| Crystal | Symmetry | Case | Theory | Remark | Result |
|---|---|---|---|---|---|
| TiTa<sub>2</sub>Mo<sub>6</sub> | #162 | - | EAM (force field) | - | elastic constant C44 90.62 GPa; Poisson's ratio (Hill average) 0.309; longitudinal speed of sound in a polycrystal 5.628 km/s; transverse speed of sound in a polycrystal 2.958 km/s; elastic Debye temperature 388.4 K |
| TaVMo | - | (100)-oriented slab, slab thickness of about 8 Å, indexed in the ordered cell, V atoms nearest the surface replaced with Nb | HSE06 | - | computed band gap 0.00 eV |
| Y2TeS | P63/mmc | (11-20) surface, 8.0 Å film | r²SCAN | - | computed band gap 0.00 eV |
| In<sub>2</sub>Al<sub>3</sub>P<sub>2</sub>As<sub>3</sub> | #8 | tin atom occupying an aluminum lattice site (next to 1 As and 3 P), substituted fraction x = 1/15 | PET-OMat-S (machine-learned potential) | - | substitution energy 1.22 eV |
| rock-salt barium telluride | #225 | - | HSE06 | - | computed band gap 2.33 eV |
| PtPS | #198 | selenium atom occupying a sulfur lattice site, substituted fraction x = 1/16 | r²SCAN | - | lattice constant a 5.852 Å; mean distance from the doped site to its nearest neighbour 2.285 Å; change in volume per atom 0.544 % |
| Cs<sub>4</sub>Au<sub>2</sub>Cu<sub>2</sub>TeSe<sub>2</sub>S | #1 | - | r²SCAN | - | energy of formation -0.86 eV/atom |
| Pt<sub>6</sub>In<sub>8</sub>Si | #148 | - | MS-B86bl | - | density of states within about 0.4 eV of the Fermi level 0.241 states/eV per atom |
| NiCu<sub>5</sub> | #38 | neutral copper antisite on the nickel site, cell size N<sub>atoms</sub> = 36 | HLE17 | - | density of states within about 0.4 eV of the Fermi level 0.316 states/eV per atom |
| Ir<sub>3</sub>Rh(0001) surface | #194 | d<sub>slab</sub> = 6.6 Å | r²SCAN | - | mean distance to the nearest neighbour 2.684 Å; distance between the film's outermost nuclei 4.392 Å; shortest distance between two atoms 2.682 Å |
| wolframite-type indium niobate | - | silver atom occupying an indium lattice site, 25% Ag substitution | r²SCAN | - | largest spin moment on one atom 0.785 μB |
| Hf4Se | I-42d | (100) surface, 8.2 Å film | optB88-vdW | - | work function 3.17 eV |
| In<sub>2</sub>Ga<sub>4</sub>As<sub>3</sub>Sb<sub>3</sub> | #157 | aluminum atom occupying an indium lattice site, substituted fraction x = 1/6 | PBEsol | - | computed gap between filled and empty levels 0.000 eV |
| LiHfPtAl | #216 | cadmium atom occupying an aluminum lattice site, substituted fraction x = 1/8 | r²SCAN | doubtful | net spin moment of the cell 0.988 μB |
| MgIrRhAl(110) surface | #216 | d<sub>slab</sub> = 10.7 Å | vdW-DF2 | - | surface energy 1.56 J/m2 |
| Y<sub>3</sub>CuAl<sub>3</sub> | #2 | gallium atom occupying an aluminum lattice site (next to 2 Al), substituted fraction x = 1/12 | HSE06 | - | substitution energy -0.58 eV |
| MgCdZn<sub>4</sub>Te<sub>6</sub> | #1 | neutral zinc-site vacancy (site 4 of 4), cell size N<sub>atoms</sub> = 36 | HSE06 | - | computed widest gap near the Fermi level 2.065 eV; computed gap between filled and empty levels 0.000 eV |
| ordered CdS<sub>0.6</sub>Se<sub>0.4</sub> | #5 | neutral cadmium-site vacancy (site 1 of 3), 30-atom cell, chemical potentials of the pure elements | r2SCAN+D3(BJ) | doubtful: it includes the strain energy of another functional's geometry | defect formation energy 3.95 eV |
| CaCuO<sub>2</sub> | #123 | ruthenium atom occupying a copper lattice site, substituted fraction x = 1/8 | PBEsol | doubtful: differences from other cells or methods may come from unequal k-meshes, smearings or other settings | largest spin moment on one atom 1.615 μB |
| ScIn<sub>4</sub>GaN<sub>6</sub> | #143 | neutral indium-site vacancy (site 1 of 2), cell size N<sub>atoms</sub> = 36 | PBEsol | - | net spin moment of the cell 3 μB; largest spin moment on one atom 0.559 μB |
| Ca<sub>2</sub>O<sub>2</sub>Cl<sub>3</sub>(010) surface | #12 | d<sub>slab</sub> = 8.0 Å | PBEsol | - | surface energy 0.37 J/m2 |
| AgCu9 | C2/m | (100) surface, 4.0 Å film | EAM (force field) | - | surface energy 1.55 J/m2 |
| ZrPd<sub>5</sub>In<sub>4</sub>(110) surface | #123 | d<sub>slab</sub> = 7.1 Å | r²SCAN | - | computed band gap 0.00 eV |
| Ti<sub>3</sub>FeAl<sub>3</sub>Si<sub>2</sub> | #157 | gallium atom occupying a silicon lattice site, substituted fraction x = 1/6 | r²SCAN | - | density of states within about 0.4 eV of the Fermi level 0.655 states/eV per atom |